Simulation summary

Q: What does r²SCAN+rVV10 with HSE06 band edges give for Fm-3m HoS(100) on P4/nmm WO3(001) (remark: this method failed a lab check: a barrier's change between two metals on one substrate; 4f levels left out)?
A: The Φ_Bn is -0.871 eV and the Φ_Bp is 2.53 eV.

Task: estimate the HSE06 + spin-orbit coupling result for GaSb/InSb₀.₂₅As₀.₇₅, strained to GaSb (001).
Answer: band offset CBM(InAs₀.₇₅Sb₀.₂₅) − CBM(GaSb) -0.828 eV, band offset VBM(GaSb) − VBM(InAs₀.₇₅Sb₀.₂₅) 0.297 eV, computed energy gap of GaSb 0.589 eV and computed energy gap of InSb0.25As0.75 0.0587 eV

Q: What does r²SCAN+rVV10 give for Fm-3m GeTe(110) on R-3m CuInO2(01-12)?
A: The work of separation is 0.778 J m⁻², the shortest film–substrate distance is 2.01 angstrom and the interface dipole is 0.340 eV.

Q: What does r²SCAN+rVV10 give for PdSi (011) [Pnma] on LaZn (110) [Pm3̄m]?
A: The work of separation is 2.64 J m⁻², the shortest film–substrate distance is 2.42 angstrom and the contact potential difference V_CPD is 1.71 eV.

Q: What does r²SCAN+rVV10 give for P63/mmc C(0001) on P63/mmc Sr(0001)?
A: The work of separation is 0.988 J m⁻², the shortest film–substrate distance is 2.91 angstrom and the contact potential difference V_CPD is 1.52 eV.

Q: What does r²SCAN+rVV10 with HSE06 band edges give for Ag (110) [Fm3̄m] on a BeSiN₂ (010) [Pna2₁] substrate (remark: this method failed a lab check: a barrier's change between two metals on one substrate)?
A: The Φ_Bn is 3.70 eV and the Φ_Bp is 2.81 eV.

Task: estimate the r²SCAN+rVV10 result for the Sb₂Te₃/Bi₂Te₃ vdW heterojunction.
Answer: interfacial binding energy (E_b) 14.8 meV/Å², interlayer distance 3.56 angstrom and interface dipole -0.0243 eV

Task: estimate the HSE06 + spin-orbit coupling result for Al₀.₁₂₅In₀.₈₇₅P/In₀.₈₁₂₅Al₀.₀₆₂₅Ga₀.₁₂₅As, strained to InP (001).
Answer: band offset CBM(In₀.₈₁₂₅Al₀.₀₆₂₅Ga₀.₁₂₅As) − CBM(In₀.₈₇₅Al₀.₁₂₅P) -0.532 eV, band offset VBM(In₀.₈₇₅Al₀.₁₂₅P) − VBM(In₀.₈₁₂₅Al₀.₀₆₂₅Ga₀.₁₂₅As) -0.519 eV, computed energy gap of Al0.125In0.875P 1.57 eV and computed energy gap of In₀.₈₁₂₅Al₀.₀₆₂₅Ga₀.₁₂₅As 0.522 eV

Q: What does r²SCAN+rVV10 give for Fm-3m Ag(100) on C2/m Y2Si2O7(110) (remark: this method failed a lab check: work of separation)?
A: The work of separation is 0.737 J m⁻².

Task: estimate the r²SCAN+rVV10 result for ZrRu (100) [Pm3̄m] on Cu₃PSe₄ (110) [Pmn2₁].
Answer: shortest film–substrate distance 2.56 angstrom and interface dipole -0.247 eV

Q: What does r²SCAN+rVV10 give for Pa-3 CoS2(100) on P-4m2 AlGaAs2(001) [zincblende (100)] (remark: this method failed a lab check: work of separation)?
A: The work of separation is 0.795 J m⁻².

Q: What does r²SCAN+rVV10 give for Rh (110) [Fm3̄m] on Bi₄Ge₃O₁₂ (110) [I4̄3d] (remark: this method failed a lab check: work of separation)?
A: The work of separation is 1.73 J m⁻².